optB88-vdW//r2SCAN+rVV10 gives tricarbonyl(trimethylenemethane)ruthenium adsorbed on pristine tetragonal W2N(001) adopting the β-Mo2N structure (1.46 nm² supercell) (remark: not checked against measurements; its electronic state is in doubt; the adsorbed molecule has a nearly broken bond; the slab has a lower form) a non-dissociative adsorption energy (negative if bound) of -4.17 eV. transition-state theory on rev-vdW-DF2//r2SCAN+rVV10 gives tetrakis(dimethylamido)hafnium adsorbed on a full inhibitor layer of benzenethiol (bound by PhSH → C6H5S* + ½ H2; 2.0 per nm²), less one molecule per cell, on bare W(110) slab (1.48 nm² surface unit cell, gas-phase pressure of 10 Pa) (remark: not checked against measurements; with estimated vibrations) a base-10 logarithm of the equilibrium fractional coverage of the intact adsorbate at 250 °C, without reactions of -1.1. transition-state theory on optB88-vdW//r2SCAN+rVV10 predicts that the reaction Ru(chd)(CO)3 → RuC8H7O2* + H* + CO* (in which further bonds part too; Ru(chd)(CO)3 = tricarbonyl(1,3-cyclohexadiene)ruthenium) on bare Cu(111) (0.88 nm² cell, gas at 10 Pa) (remark: r2SCAN+rVV10 missed its lab check on sticking probabilities; a lower, reacted state exists; assumes that the H is carried off; other bonds change too) has a log₁₀ of the net reaction rate per surface site (s⁻¹) at 250 °C, side reactions ignored of -6.7, a log₁₀ of the net reaction rate per surface site (s⁻¹) at 350 °C, side reactions ignored of -5.9 and a log₁₀ of the net reaction rate per surface site (s⁻¹) at 450 °C, side reactions ignored of -5.3. transition-state theory on optB88-vdW//r2SCAN+rVV10 predicts that the reaction Ru(tmm)(CO)3 → Ru(tmm)(CO)2* + CO* (Ru(tmm)(CO)3 = tricarbonyl(trimethylenemethane)ruthenium) at a full inhibitor layer of imidazole (bound by imidazole → C3H3N2* + ½ H2; 3.9 per nm²), less one molecule per cell, on pristine (100) surface of TiN (1.78 nm² surface unit cell, gas-phase pressure of 10 Pa) (remark: not checked against measurements; from a constrained structure, not a true saddle; the inhibitors move aside, over an unknown barrier; the top may be a constrained point on the way into the layer; with estimated vibrations) has a log10 of the surface reaction rate constant relative to the adsorbed state, k in s⁻¹, T = 250 °C of 2.5, a common logarithm of the rate coefficient for the reverse process (per second) at 250 °C of 4.2 and a base-10 logarithm of the per-site forward rate in s⁻¹ at 250 °C, assuming no reverse reaction of 0.9. transition-state theory on r2SCAN+rVV10 predicts that the reaction HfCl4 → HfCl3* + Cl* at a full inhibitor layer of benzotriazole (bound by benzotriazole + OH* → C6H4N3* + H2O; 4.2 per nm²), less one molecule per cell, on a-HfO2 with a surface OH coverage of 6.7 per nm² (1.19 nm² surface unit cell, gas-phase pressure of 10 Pa) (remark: not checked against measurements; from a constrained structure, not a true saddle; one patch of a glass that a learned potential made; the top may be a constrained point on the way into the layer; with estimated vibrations) has an Arrhenius activation energy for reaction from the adsorbed state (250 °C) of 0.94 eV, a log10 of the first-order pre-exponential factor for reaction of the adsorbed species in s⁻¹ at 250 °C of 14.4, a log10 of the surface reaction rate constant relative to the adsorbed state, k in s⁻¹, T = 250 °C of 5.4 and a base-10 logarithm of the per-site forward rate in s⁻¹ at 250 °C, assuming no reverse reaction of 1.3. r2SCAN+rVV10 gives the reaction O-H* + NiCp2 → O-Ni(C5H5)* + CpH (NiCp2 = bis(cyclopentadienyl)nickel) on methylated a-SiO2 (SiOCH model) with 2.8 Si-CH3 and 1.4 OH per nm² (1.45 nm² supercell) (remark: one patch of a glass that a learned potential made; the slab may have a lower form) an interatomic distance across the newly formed Ni–O bond in the relaxed product of 1.77 angstrom. r2SCAN+rVV10 predicts that the reaction Mo(NtBu)2(NMe2)* + H2 → MoH(NtBu)2* + HNMe2 on wurtzite CoO(0001) with 5.7 bridging OH per nm² (a model of cobalt's native oxide), carrying the product of O-H* + Mo(NtBu)2(NMe2)2 → O-Mo(NtBu)2(NMe2)* + HNMe2 (1.40 nm² supercell) (remark: the reference surface relaxed to a lower form) has a ZPE contribution to the energy of the transition state measured from the separated reactants of 0.12 eV. transition-state theory on ωB97M-V//r2SCAN+rVV10 gives the reaction Ru(dmbd)(CO)3 → Ru(dmbd)(CO)2* + CO (Ru(dmbd)(CO)3 = tricarbonyl(2,3-dimethylbutadiene)ruthenium) on Si0.5Ge0.5(100)-(2×1), with one H on each dimer atom (1.22 nm² cell, gas at 10 Pa) (remark: not checked against measurements; one random arrangement of the alloy; with estimated vibrations) an EA (Arrhenius) for volatile product desorption at 250 °C of 0.08 eV and a decadic logarithm of the rate constant for release of the gaseous product from the surface in s⁻¹ at 250 °C of 11.7. rev-vdW-DF2//r2SCAN+rVV10 gives the reaction O-H* + RuCp2 → O-Ru(C5H5)* + CpH (RuCp2 = bis(cyclopentadienyl)ruthenium) on disordered RuO2 layer on Ru(0001), with 3.8 OH per nm² (a model of ruthenium's native oxide) (1.57 nm² cell) (remark: r2SCAN+rVV10 missed its lab check on barriers; its electronic state is in doubt; one patch of a glass that a learned potential made) an energy barrier with respect to the adsorbed state of 1.54 eV and a transition-state energy relative to the separated reactants of 0.64 eV. transition-state theory on r2SCAN+rVV10 predicts that the reaction Ru(tmm)(CO)3 → C7H5O3Ru* + H* (by C-H scission; Ru(tmm)(CO)3 = tricarbonyl(trimethylenemethane)ruthenium) at a full inhibitor layer of diethyl disulfide (bound by Et2S2 → 2 C2H5S*; 2.5 per nm²) on bare Ru(0001) slab (1.57 nm² surface unit cell, gas-phase pressure of 10 Pa) (remark: not checked against measurements; an unconfirmed saddle; the inhibitors move aside, over an unknown barrier; with estimated vibrations) has a log10 of the first-order pre-exponential factor for reaction of the adsorbed species in s⁻¹ at 250 °C of 12.5 and a log10 of the surface reaction rate constant relative to the adsorbed state, k in s⁻¹, T = 250 °C of 3.3. transition-state theory on rev-vdW-DF2//r2SCAN+rVV10 gives the reaction [C8H17O3P]H* + Ru(EtCp)2 → [C8H17O3P]Ru(EtCp)* + EtCpH (Ru(EtCp)2 = bis(ethylcyclopentadienyl)ruthenium) at a full inhibitor layer of octylphosphonic acid (bound by OctPO3H2 + NH2* → PC8H18O3* + NH3; 4.3 per nm²) on a-Si3N4 with an areal density of 4.3 per nm² for NH2 and 4.3 per nm² for NH (1.16 nm² surface unit cell, gas-phase pressure of 10 Pa) (remark: not checked against measurements; from a constrained structure, not a true saddle; its edge-sharing tetrahedra may be unusually reactive; one patch of a glass that a learned potential made; the slab has a lower form; with estimated vibrations) an Arrhenius activation energy for reaction from the adsorbed state (250 °C) of 7.82 eV, a log10 of the surface reaction rate constant relative to the adsorbed state, k in s⁻¹, T = 250 °C of -62.4 and a log10 of the reactive sticking coefficient at 250 °C of -76.6. transition-state theory on rev-vdW-DF2//r2SCAN+rVV10 predicts that MoCl5 adsorbed on a full inhibitor layer of trimethoxy(propyl)silane (bound by Si(nPr)(OMe)3 + H* → SiC5H13O2* + CH4O; 1.6 per nm²), less one molecule per cell, on amorphous Ta2O5 with 4.7 OH per nm² (1.27 nm² cell) (remark: not checked against measurements; one patch of a glass that a learned potential made; the slab has a lower form; with estimated vibrations) has a kB T² d ln k_des/dT for molecular desorption at 400 °C of 1.21 eV, a log10 of the rate constant for non-dissociative desorption in s⁻¹ at 250 °C of 6.0, a log10 of the rate constant for non-dissociative desorption in s⁻¹ at 400 °C of 8.6 and a log10 of the rate constant for non-dissociative desorption in s⁻¹ at 550 °C of 10.3. r2SCAN+rVV10 predicts that (1-ethyl-1,4-cyclohexadiene)(ethylbenzene)ruthenium adsorbed on a-Al2O3 (F coverage: 7.2 nm⁻²) (1.11 nm² supercell) (remark: not checked against measurements; one patch of a glass that a learned potential made; the slab has a lower form) has a non-dissociative adsorption energy (negative if bound) of -1.46 eV. transition-state theory on rev-vdW-DF2//r2SCAN+rVV10 predicts that the reaction Si-H* + MoO2Cl2 → Si-MoO2Cl* + HCl (with one of its O inserted into a bond of the surface) on Si(100) (2×1) reconstructed surface with every dimer atom capped by one H (1.18 nm² surface unit cell, gas-phase pressure of 10 Pa) (remark: this method missed its lab check on sticking probabilities; a lower, reacted state exists; a spin crossing wasn't calculated; a structure isn't fully relaxed; other bonds change too; the saddle may be that of another motion; with estimated vibrations) has a log₁₀ of the net reaction rate per surface site (s⁻¹) at 150 °C, side reactions ignored of -9.0, a log₁₀ of the net reaction rate per surface site (s⁻¹) at 250 °C, side reactions ignored of -7.2, a log₁₀ of the net reaction rate per surface site (s⁻¹) at 350 °C, side reactions ignored of -6.0 and a log₁₀ of the net reaction rate per surface site (s⁻¹) at 450 °C, side reactions ignored of -5.1. HSE06-D3(BJ)//r2SCAN+rVV10 predicts that a full inhibitor layer of aniline (bound by aniline + OH* → C6H6N* + H2O) on GaN(0001), with OH on three in four of the top Ga atoms and H2O on the rest (1.05 nm² cell, 2.9 molecules per nm²) (remark: r2SCAN+rVV10 missed its lab check on layers' densities and losses; sensitive to the site; some protons have moved; the slab has a lower form; this layer may not form) has a mean energy of reaction per molecule of -0.04 eV. r2SCAN+rVV10 predicts that H2 adsorbed on a full inhibitor layer of ethanol (bound by EtOH → C2H5O* + ½ H2; 5.4 per nm²) on bare Co(0001) slab (1.47 nm² supercell) (remark: a bond of the adsorbed molecule is much longer than in the gas) has a change in surface dipole moment per simulation cell upon adsorption (positive when its positive end faces outward) of 0.01 e Å, a work function change upon adsorption of 0.00 eV, an adsorption-energy ZPE correction of 0.11 eV and a harmonic adsorption entropy at 250 °C and 1 bar of -118 J/(mol K). transition-state theory on rev-vdW-DF2//r2SCAN+rVV10 gives bis(ethylcyclopentadienyl)ruthenium adsorbed on a full inhibitor layer of (dimethylamino)trimethylsilane (bound by SiMe3(NMe2) → SiC5H14N* + ½ H2; 0.9 per nm²) on bare (010) surface plane of NiSi (Pnma indexing, shortest cell edge along b) (1.13 nm² surface unit cell, gas-phase pressure of 10 Pa) (remark: not checked against measurements; the slab has a lower form; with estimated vibrations) a base-10 logarithm of the equilibrium fractional coverage of the intact adsorbate at 250 °C, without reactions of -4.7. transition-state theory on optB88-vdW//r2SCAN+rVV10 predicts that dicarbonyl(methylcyclopentadienyl)(nitrosyl)molybdenum adsorbed on amorphous MoO3 surface bearing 4.1 OH groups per square nanometer, a model of the native oxide on Mo metal (1.46 nm² surface unit cell, gas-phase pressure of 10 Pa) (remark: not checked against measurements; one patch of a glass that a learned potential made) has a base-10 logarithm of the equilibrium fractional coverage of the intact adsorbate at 250 °C, without reactions of -3.0. transition-state theory on optB88-vdW//r2SCAN+rVV10 predicts that the reaction Ru(tmm)(CO)3 → Ru(tmm)(CO)2* + CO* (Ru(tmm)(CO)3 = tricarbonyl(trimethylenemethane)ruthenium) on pristine (110) surface of NiAl (0.92 nm² surface unit cell, gas-phase pressure of 10 Pa) (remark: r2SCAN+rVV10 missed its lab check on sticking probabilities; a higher saddle may lie on the way; a lower path may exist; the adsorbed molecule has a nearly broken bond; the product can fall back, so it assumes a further step that takes 1 s; with estimated vibrations) has a log₁₀ of the net reaction rate per surface site (s⁻¹) at 150 °C, side reactions ignored of 2.8, a log₁₀ of the net reaction rate per surface site (s⁻¹) at 250 °C, side reactions ignored of 1.9, a log₁₀ of the net reaction rate per surface site (s⁻¹) at 350 °C, side reactions ignored of 0.2 and a log₁₀ of the net reaction rate per surface site (s⁻¹) at 450 °C, side reactions ignored of -1.5. ωB97M-V//r2SCAN+rVV10 gives the reaction Mo(PhEt)* + H2 → Mo(H2)* + PhEt (with the co-reactant's H-H bond parted) on hydroxylated monoclinic ZrO2(-111), with 4.5 bridging OH per nm², carrying the product of Mo(PhEt)2 → Mo(PhEt)* + PhEt (1.33 nm² supercell) (remark: not checked against measurements; a lower path may exist; a spin crossing wasn't calculated; the precursor's own reaction is doubtful; the products lie above the transition state; the saddle covers only an earlier part of the step) a transition-state energy relative to the separated reactants of 0.09 eV. RPBE//r2SCAN+rVV10 predicts that the reaction Ru(acac)2(CO)2 → Ru(acac)(CO)2* + acac* (Ru(acac)2(CO)2 = bis(acetylacetonato)dicarbonylruthenium) on bare Mo(110) (1.54 nm² cell) (remark: r2SCAN+rVV10 missed its lab check on barriers; a higher saddle may lie on the way; a lower path may exist; a structure isn't fully relaxed; an unconfirmed saddle; the adsorbed molecule has a nearly broken bond; the saddle may be that of another motion) has an energy barrier with respect to the adsorbed state of 0.10 eV. rev-vdW-DF2//r2SCAN+rVV10 gives the reaction Si-H* + Hf(MeCp)2Me(OMe) → Si-Me* + HfH(MeCp)2(OMe) (Hf(MeCp)2Me(OMe) = methoxo(methyl)bis(methylcyclopentadienyl)hafnium) on H-terminated 4H-SiC(0001) (one H per surface Si atom) (0.98 nm² supercell) (remark: r2SCAN+rVV10 missed its lab check on barriers; a lower path may exist; on the hexagonally stacked one of this polytype's two terraces) an energy barrier with respect to the adsorbed state of 2.51 eV and a transition-state energy relative to the separated reactants of 1.92 eV.